Crystal  Space group  System  Theory  Remark  Result
ordered CaSe0.25S0.75  P4/mmm  valence-band holes  r²SCAN+SOC  -  thermoelectric power at 600 K and a carrier density of 1e+18 cm⁻³ 591 uV/K; thermoelectric power at 600 K and a carrier density of 1e+19 cm⁻³ 395 uV/K; thermoelectric power at 600 K and a carrier density of 1e+20 cm⁻³ 210 uV/K; thermoelectric power at 600 K and a carrier density of 1e+21 cm⁻³ 80 uV/K
barium triselenide  P-42_1m  -  r²SCAN+rVV10 and r²SCAN  -  Froehlich coupling parameter of the electron polaron 1.23; electron polaron stabilization energy 21 meV; effective mass of the electron polaron 0.57 m_e; hole Fröhlich coupling constant 2.12; hole polaron binding energy 36 meV; effective mass of the hole polaron 2.6 m_e
Ba1 S2 Zn1  Pnma  -  r²SCAN+rVV10 and r²SCAN  -  wavenumber of the most intense infrared band 169 cm^-1; intensity of the strongest IR band 471 km/mol; total intensity of the IR-active modes 1266 km/mol; highest infrared-active longitudinal optical mode frequency 370 cm^-1
RbEuO2  R-3m  -  PBEsol+U  -  wavenumber of the most intense infrared band 225 cm^-1; intensity of the strongest IR band 2068 km/mol; total intensity of the IR-active modes 2666 km/mol; highest infrared-active longitudinal optical mode frequency 481 cm^-1
As1 S1 Se1  C2/m  n-type conduction  HSE06+SOC  -  maximum PF/τ at 300 K 6.7 ×10¹⁰ W/(m K² s); maximum PF/τ at 600 K 21 ×10¹⁰ W/(m K² s); maximum PF/τ at 900 K 40 ×10¹⁰ W/(m K² s)
CuSb2F12  P-1  -  r²SCAN+rVV10  -  heat capacity per unit mass at constant volume and 298 K 0.564 kJ/(kg K)
Bi2Si3O9  P63/m  at 600 K  DFT-r2SCAN  -  upper cut-off frequency enclosing 50% of the integrated spectral thermal conductivity κ(ω) 41 cm^-1; upper cut-off frequency enclosing 90% of the integrated spectral thermal conductivity κ(ω) 314 cm^-1
thiospinel CuTi2S4  -  -  DFT-r2SCAN  -  enthalpy of formation -1.36 eV atom⁻¹
Co1 F3 Na1  Cmcm  -  r²SCAN+U  -  lattice vibrational free energy at 50 K 46 meV atom⁻¹; lattice vibrational free energy at 100 K 44 meV atom⁻¹; lattice vibrational free energy at 200 K 32 meV atom⁻¹; lattice vibrational free energy at 298 K 11 meV atom⁻¹; lattice vibrational free energy at 600 K -95 meV atom⁻¹; lattice vibrational free energy at 1000 K -293 meV atom⁻¹
PbSb2O6-type strontium metaantimonate  P-31m  300 K  DFT-r2SCAN  -  median MFP of heat-carrying phonons 37 nm; thermal-conductivity-weighted median phonon group velocity 2.7 km s⁻¹; median τ of heat-carrying phonons 14 ps
Ba1 Cu1 F7 Mg1  P2_1/c  300 K  DFT-r2SCAN  -  lattice thermal conductivity 2.3 W/m-K; isotopically pure lattice thermal conductivity 2.3 W/m-K; lattice thermal conductivity κL for 100 nm grains 1.8 W/m-K; phonon thermal diffusivity 0.84 mm²/s; CV/V 2.75 MJ/(m³ K); heat-capacity-weighted anharmonic linewidth (% of frequency) 2.3
Ba2 Ge1 Se2 Te2  P2_1/m  -  r²SCAN+SOC  The undoped crystal's own electrons and holes change the coefficient by 10 μV/K or more up to 10¹⁸ per cm³ at 900 K, and the second set's often at heavier doping and lower temperature too. Those values hang on the gap, and on giving electrons and holes the same relaxation time. r2SCAN usually makes a gap too narrow. HSE06 gives these bands a gap of 1.42 eV  largest principal value of the undoped σ/τ tensor at 600 K 0.00039 ×10¹⁸ per Ω m s; largest principal value of the undoped σ/τ tensor at 900 K 0.018 ×10¹⁸ per Ω m s; undoped electrical conductivity normalised by relaxation time τ (second principal axis, 600 K) 0.00039 ×10¹⁸ per Ω m s; undoped electrical conductivity normalised by relaxation time τ (second principal axis, 900 K) 0.017 ×10¹⁸ per Ω m s; undoped electrical conductivity normalised by relaxation time τ (third principal axis, 600 K) 9e-05 ×10¹⁸ per Ω m s; undoped electrical conductivity normalised by relaxation time τ (third principal axis, 900 K) 0.0040 ×10¹⁸ per Ω m s
O3 V1 Y1  Imma  -  r²SCAN+U and HSE06  has imaginary modes  electronic contribution to the dielectric constant 4.77; refractive index 2.18; birefringence Δn 0.143; reflectance R (hν < Eg) 0.138; optical polarizability 7.55 Å³ per formula unit; highest infrared-active longitudinal optical mode frequency 778 cm^-1
NaHF2  I4/mcm  electrons  r²SCAN+SOC  -  maximum PF/τ at 300 K 3.2 ×10¹⁰ W/(m K² s); maximum PF/τ at 600 K 8.8 ×10¹⁰ W/(m K² s); maximum PF/τ at 900 K 16 ×10¹⁰ W/(m K² s)
Ba1 Mg2 O8 V2  R-3  300 K  DFT-r2SCAN  -  lattice thermal conductivity κL in the a direction 4.2 W/m-K; κL along b 4.2 W/m-K; c-axis lattice thermal conductivity 1.9 W/m-K
Cu2 Hg1 Se1 Si1 Te3  Cm  valence-band holes  r²SCAN+SOC  The undoped crystal's own electrons and holes change the coefficient by 10 μV/K or more up to 10¹⁸ per cm³ at 300 K, up to 10¹⁹ at 600 K and up to 10²⁰ at 900 K, and the second set's often at heavier doping and lower temperature too. Those values, of which some even have their sign reversed, hang on the gap, and on giving electrons and holes the same relaxation time. r2SCAN usually makes a gap too narrow. HSE06 gives these bands a gap of 0.59 eV  maximum PF/τ at 300 K 6.7 ×10¹⁰ W/(m K² s); maximum PF/τ at 600 K 25 ×10¹⁰ W/(m K² s); maximum PF/τ at 900 K 47 ×10¹⁰ W/(m K² s)
Cr2GaC  P63/mmc  at 300 K  DFT-r2SCAN  metallic, and in good metals electrons carry most of the heat; the lattice part leaves out scattering by electrons, so may be too high  lattice thermal conductivity κL in the a direction 16 W/m-K; κL along b 16 W/m-K; c-axis lattice thermal conductivity 9.8 W/m-K
InOF  Fddd  O 1s core level, reference: IrO2, in space group 136  DFT-r2SCAN  -  binding energy relative to the valence band maximum 528.15 eV; BE shift -1.85 eV; initial-state core-level shift -3.40 eV; final-state contribution to the CLS 1.55 eV
Cd1 Cu2 S4 Si1  I-42m  -  DFT-r2SCAN  signs depend on the cell's orientation  nonlinear optical coefficient d14 -4.26 pm/V
Cl8 Mn3 Tl2  C2/m  -  r²SCAN+U+rVV10  -  average on-site force constant of Tl 29 N/m; average on-site force constant of Mn 86 N/m; average on-site force constant of Cl 59 N/m
NdPdAs  P63/mmc  -  r²SCAN+SOC  The undoped crystal's own electrons and holes change the coefficient by 10 μV/K or more up to 10²⁰ per cm³ at 300 K, up to 10²¹ at 600 K and up to 10²¹ at 900 K, and the second set's often at heavier doping and lower temperature too. Those values, of which some even have their sign reversed, hang on the overlap, and on giving electrons and holes the same relaxation time. r2SCAN can close a real gap. In the DFT code and without spin-orbit coupling, HSE06 gives these bands no gap  a-axis electrical conductivity per relaxation time σ/τ of the undoped material at 300 K 100 ×10¹⁸ per Ω m s; a-axis electrical conductivity per relaxation time σ/τ of the undoped material at 600 K 110 ×10¹⁸ per Ω m s; a-axis electrical conductivity per relaxation time σ/τ of the undoped material at 900 K 110 ×10¹⁸ per Ω m s; c-axis electrical conductivity per relaxation time σ/τ of the undoped material at 300 K 31 ×10¹⁸ per Ω m s; c-axis electrical conductivity per relaxation time σ/τ of the undoped material at 600 K 37 ×10¹⁸ per Ω m s; c-axis electrical conductivity per relaxation time σ/τ of the undoped material at 900 K 42 ×10¹⁸ per Ω m s
perovskite bismuth indate  Pna2_1  n-type conduction  r²SCAN+SOC  -  thermoelectric power at 600 K and a carrier density of 1e+18 cm⁻³ -747 uV/K; thermoelectric power at 600 K and a carrier density of 1e+19 cm⁻³ -548 uV/K; thermoelectric power at 600 K and a carrier density of 1e+20 cm⁻³ -351 uV/K; thermoelectric power at 600 K and a carrier density of 1e+21 cm⁻³ -160 uV/K
α-AlF3  R-3c  -  DFT-r2SCAN  -  lattice vibrational free energy at 50 K 72 meV atom⁻¹; lattice vibrational free energy at 100 K 71 meV atom⁻¹; lattice vibrational free energy at 200 K 65 meV atom⁻¹; lattice vibrational free energy at 298 K 51 meV atom⁻¹; lattice vibrational free energy at 600 K -25 meV atom⁻¹; lattice vibrational free energy at 1000 K -180 meV atom⁻¹
NiPt3  Cmmm  Ni 2p core level, reference: NiAl, in space group 221  DFT-r2SCAN  -  binding energy below the Fermi energy 851.55 eV; BE shift -1.25 eV; initial-state core-level shift 0.08 eV; final-state contribution to the CLS -1.32 eV
Ga2 Ge1 O4  Ama2  -  DFT-r2SCAN  -  refractive index na (E ∥ a) 1.888; refractive index for polarisation parallel to the b-axis 1.834; index of refraction for c-polarized light 1.931
O1 P1 Sc1 Sr1  Pmc2_1  -  DFT-r2SCAN  -  total (electronic + ionic) dielectric constant 10.9
Cd2ZnSe2S  Cmc21  electrons  HSE06+SOC  -  thermoelectric power at 900 K and a carrier density of 1e+18 cm⁻³ -391 uV/K; thermoelectric power at 900 K and a carrier density of 1e+19 cm⁻³ -203 uV/K; thermoelectric power at 900 K and a carrier density of 1e+20 cm⁻³ -69 uV/K
Ba3LaRhO6  R-3c  -  DFT-r2SCAN  -  enthalpy of formation -2.69 eV atom⁻¹
SbTeI  C2/m  holes  r²SCAN+SOC  The undoped crystal's own electrons and holes change the coefficient by 10 μV/K or more up to 10¹⁹ per cm³ at 900 K, and the second set's often at heavier doping and lower temperature too. Those values hang on the gap, and on giving electrons and holes the same relaxation time. r2SCAN usually makes a gap too narrow. HSE06 gives these bands a gap of 1.04 eV  thermoelectric power at 300 K and a carrier density of 1e+18 cm⁻³ 542 uV/K; thermoelectric power at 300 K and a carrier density of 1e+19 cm⁻³ 346 uV/K; thermoelectric power at 300 K and a carrier density of 1e+20 cm⁻³ 169 uV/K; thermoelectric power at 300 K and a carrier density of 1e+21 cm⁻³ 62 uV/K
cesium nonachlorodibismuthate  P-3m1  -  r²SCAN+rVV10 and r²SCAN  -  wavenumber of the most intense infrared band 189 cm^-1; intensity of the strongest IR band 1327 km/mol; total intensity of the IR-active modes 2663 km/mol; highest infrared-active longitudinal optical mode frequency 290 cm^-1
As1 Cd1 Na1 O4  Pnma  -  DFT-r2SCAN  -  wavenumber of the most intense infrared band 744 cm^-1; intensity of the strongest IR band 602 km/mol; total intensity of the IR-active modes 3044 km/mol; highest infrared-active longitudinal optical mode frequency 886 cm^-1
Ni3 P2 Se8  P-3m1  -  r²SCAN+rVV10  without LO-TO splitting  highest optical phonon frequency at Γ 519 cm^-1